La2YAl3O9 (Cmmm) | PBEsol | lattice constant a 5.293 Å | lattice constant b 15.86 Å | lattice constant c 3.739 Å | density 6.259 g/cm³ | mean distance to the nearest neighbour 2.016 Å | shortest distance from Y to its first shell of neighbours 2.583 Å